Task: estimate the r2SCAN meta-GGA result for silicon carbide (SiC) [P6_3mc] (6H polytype, pure shear stress on the (0001) plane in the [1-100] direction).
Answer: strain energy (at 21% shear strain) 226.9 meV/atom, strain energy (at 24.5% shear strain) 298.1 meV/atom, strain energy (at 26.2% shear strain) 335.3 meV/atom and strain energy (at 26.7% shear strain) 344.7 meV/atom